First-principles data

Li2La4AgAuO4Se4 in I-42m by PBEsol+D3 (remark: doubtful: it includes the strain energy of another functional's geometry) -> energy of mixing from LiLa2AgO2Se2 and LiLa2AuO2Se2 in the P-4m2 structure -0.443 meV/atom